First-principles data

According to r2SCAN+rVV10, the AgPt₂(01-11) surface (P-3m1) has an E_vac − E_F of 5.28 eV.